MgZnO2 in Pmn21, no. 31, under uniaxial strain of -0.8% in the [001] direction / PET-MAD-S 1.6 (machine-learned potential) (remark: without LO-TO splitting) / highest zone-center phonon: 629 cm⁻¹
Fe2Co2PtNi in Amm2, no. 38, biaxially strained by -1% in the (001) plane / DFT-PBE / longest distance from Pt to its first shell of neighbours: 3.104 Å / strain normal to the (001) plane: 1.659 %